DFT results

formula, system, method, remark, "E_seg,min (from a bulk Mo substitutional site, negative if bound) [eV]"
Ag at the Σ13 (510)[001] symmetric tilt grain boundary in bcc Mo, one solute atom per 0.76 nm², PBEsol, the same calculation in r2SCAN missed its lab check, -1.11